Computed values

formula	functional	volume per atom [Å³/atom]
chalcopyrite MgSiN2	r2SCAN	10.6